| Formula | Space group | System | Method | Remark | Isotropic hyperfine coupling constant of ¹⁷⁷Hf [MHz] | Axial part (A∥ − A_iso)/2 of the ¹⁷⁷Hf hyperfine tensor [MHz] |
|---|---|---|---|---|---|---|
| monoclinic HfO2 | P21/c | interstitial Ag, charge +2, spin 1/2, about Ci symmetry, nucleus: Hf with 7 O at 2.02 to 2.31 Å, 3.31 Å from the atom with the most spin, mean of 2 alike | r2SCAN on HSE06 geometries | hardly checked against measurements for such a metal; the isotropic part lacks core polarization | -4.30 | -0.14 |